bare Ru(0001) slab, reaction [C4H10O3P]H* + Hf(MeCp)2Me(OMe) → [C4H10O3P]Hf(MeCp)2(OMe)* + CH4 (Hf(MeCp)2Me(OMe) = methoxo(methyl)bis(methylcyclopentadienyl)hafnium) at a full inhibitor layer of butylphosphonic acid (bound by BuPO3H2 → PC4H10O3* + ½ H2; 5.7 per nm²), 1.57 nm² supercell, gas pressure 10 Pa | transition-state theory on rev-vdW-DF2//r2SCAN+rVV10 (remark: not checked against measurements; from a constrained structure, not a true saddle; its electronic state is in doubt; the reference layer relaxed to a lower form; with estimated vibrations) | Arrhenius activation energy for reaction from the adsorbed state (250 °C): 6.67 eV | log k (base 10, k in s⁻¹) for the surface reaction from the adsorbed state at 250 °C: -53.8 | log10 of the reaction probability at 250 °C: -67.9
gaseous MoCl3(PMe3), name: trichloro(trimethylphosphine)molybdenum | ωB97X-D3(BJ) (remark: a ground state's spin is unsure) | spin population on PMe₃ (Hirshfeld): 0.11
gas-phase dissociative electron attachment e⁻ + Se(SMe)2 → Se(SMe)⁻ + SMe | PBE0-D3(BJ)//ωB97X-D3(BJ) (remark: not checked against measurements) | thermochemical threshold Eth(0 K): 0.39 eV
gas-phase dissociative ionization e⁻ + Cu(acac)(C2H4) → Cu(acac) + C2H4⁺ + 2 e⁻, acac: acetylacetonato | PBE0-D3(BJ)//ωB97X-D3(BJ) (remark: not checked against measurements) | thermochemical threshold Eth(0 K): 11.87 eV
gaseous HfH(NMe2)3, name: tris(dimethylamido)hydridohafnium | B2GP-PLYP-D3(BJ)//ωB97X-D3(BJ) (remark: not checked against measurements; more diffuse functions might bind the anion more; the ion is at best metastable) | adiabatic electron affinity (AEA): -0.70 eV | anion VDE: 0.10 eV
SrTiO3 (perovskite, 4 f.u. cell, 1 Zr in place of Ti), (111) epilayer, in-plane strain ε∥ = 0%, space group P1, pseudocubic a ≤ b ≤ c | PBEsol on r2SCAN+rVV10 geometries (remark: not checked against measurements; for one orientation of the dopants) | average Born effective charge of Ti along the a axis: 6.65 e | average Ti Born charge Z* parallel to b: 6.66 e | mean Born effective charge Z*cc of Ti: 6.27 e | average Born effective charge of O along the a axis: -3.04 e | average O Born charge Z* parallel to b: -3.04 e | mean Born effective charge Z*cc of O: -2.98 e
unmodified gold (111), ordered monolayer of the thiol C2H6S (R-SH → RS* + ½ H2, R = ethyl), packing density 3.92 molecules/nm², 2 per supercell | optB88-vdW on rev-vdW-DF2 geometries (remark: not checked against measurements; without the metal adatoms that real thiolates bind; without the herringbone reconstruction) | energy of reaction per attached molecule starting from the unfunctionalised substrate and the gas (negative if downhill): -0.67 eV
monoclinic ordered In0.125Al0.875N (No. 8), Mn-for-Al substitution (Mn_Al), alloy with ordered site occupancy, 4b crystallographic site with 4 adjacent nitrogen atoms, 1.90 Å away on average | DD-RSH-CAM | nearest-neighbour Mn–N distance, charge state +2: 1.87 Å | magnitude of the Mn displacement from its lattice site for defect charge +2: 0.03 Å | nearest-neighbour Mn–N distance, charge state +1: 1.90 Å | magnitude of the Mn displacement from its lattice site for defect charge +1: 0.05 Å | nearest-neighbour Mn–N distance, charge state 0: 1.92 Å | magnitude of the Mn displacement from its lattice site for defect charge 0: 0.02 Å
the gas-phase dissociative electron attachment e⁻ + SiCl3(acac) → SiCl2(acac) + Cl⁻, acac: acetylacetonato | ωB97M-V//ωB97X-D3(BJ) (remark: not checked against measurements) | thermochemical threshold Eth(0 K): -0.65 eV
amorphous carbon hydrogenated to 36 at.% H (model composition C96H54), reaction C=C + HF → C(F)-CH of one molecule with one C=C bond, at one 1.35 Å bond picked for a low transition state, with the attacked C bonded to 3 C, and the double bond's other C to 3 C at angles of 109° and 115° to the bond | PBE0-D3(BJ) on r2SCAN+rVV10 geometries (remark: the glass is a bond-switching model) | computed Eg (Γ point, unreacted cell without the molecule): 3.52 eV | computed reactant-state energy gap of the cell at the Gamma point (molecule alongside): 3.50 eV | computed band gap Eg at Γ for the transition structure: 2.17 eV | computed band gap Eg of the simulation cell (Γ point, product): 3.55 eV
the gas-phase reaction SiH3(OSiH3) → SiH2 + SiH3(OH) | ωB97M(2)//PBE0-D3(BJ) (remark: not checked against measurements) | ΔH(298 K) of reaction: 327.7 kJ mol⁻¹
pair of neutral Sc and Sb atoms in vacuum, energies in the center-of-mass system, collision at zero impact parameter, lowest state found | scalar-relativistic Hartree-Fock (remark: not checked against measurements) | minimum internuclear distance at a collision energy of 1000 eV: 0.609 Å | minimum internuclear distance at a collision energy of 3000 eV: 0.4183 Å
anatase TiO2(101) after O-to-Cl exchange of 5.2 O atoms/nm² (2 Cl per O removed), starting from the clean surface, reaction O(surface) + 2 HCl(g) → 2 Cl(surface) + H2O(g), 1.16 nm² surface cell | rev-vdW-DF2//r2SCAN+rVV10 (remark: not checked against measurements) | cumulative average reaction energy up to this coverage, starting from zero: -0.60 eV | average reaction energy from 3.4 per nm² to this coverage: -0.25 eV
InGaZnO4 (P2/m), N on O's site, Ga and Zn ordered in rows, charge +1, spin 1, on the O site with 2 Ga and 2 Zn at a mean 1.99 Å, about Cs symmetry, nucleus: Zn with 3 O at 1.95 to 1.97 Å and 1 N at 2.04 Å, 2.04 Å from the atom with the most spin, mean of 2 alike | r2SCAN on HSE06 geometries (remark: this charge is never the stable one; the isotropic part lacks core polarization) | ⁶⁷Zn isotropic hyperfine interaction A_iso: -20.0 MHz | ⁶⁷Zn anisotropic hyperfine constant b (A∥ = a + 2b): 3.95 MHz
amorphous InZnO_x (In/Zn = 2/1), O atom (bonded to 2 In and 2 Zn; to 3 In and 2 Zn without the defect; 3.24 Å from the defect) at an O vacancy holding one H (charge +1; as H on metal; the missing O was bonded to 3 In; nearest metals In at 1.8 Å, In at 2.1 Å, In at 3.5 Å, In at 3.6 Å and In at 3.6 Å) | r2SCAN meta-GGA (remark: not checked against measurements; a learned potential made the glass; includes a lasting rearrangement of the glass; without the cell's charged background, about 0.2 eV higher per unit of positive charge; with the core hole its sign may differ) | initial-state O 1s core-level shift (CLS) from the mean O binding energy in the defect-free film: 0.00 eV | initial-state O 1s core-level binding energy shift relative to the same atom in the defect-free structure: 0.25 eV
fluorinated wz-ZnO(10-10), 11.9 F nm⁻², ligand transfer F* + BBr3 → Br* + BFBr2, which hands Br to a top Zn atom (originally bonded to 4 F and 1 O), 1.34 nm² surface cell | transition-state theory on rev-vdW-DF2//r2SCAN+rVV10 (remark: r2SCAN+rVV10 missed its lab check on barriers; a barrierless path may exist; a higher saddle may lie on the way; much of the barrier may be the way back from a partly reacted state; the barrier may be largely the molecule's release from another site; the surface is metastable, as it has a lower form) | log10 of the reaction rate per free site (s⁻¹) from the gas at 1 Torr and 150 °C: 3.3 | log10 of the reaction rate per free site (s⁻¹) from the gas at 1 Torr and 250 °C: 2.9 | log10 of the reaction rate per free site (s⁻¹) from the gas at 1 Torr and 350 °C: 2.6 | log10 of the first-order rate constant in s⁻¹ for reaction of the adsorbed reactant at 150 °C: 8.2 | log10 of the first-order rate constant in s⁻¹ for reaction of the adsorbed reactant at 250 °C: 9.3 | log10 of the first-order rate constant in s⁻¹ for reaction of the adsorbed reactant at 350 °C: 10.1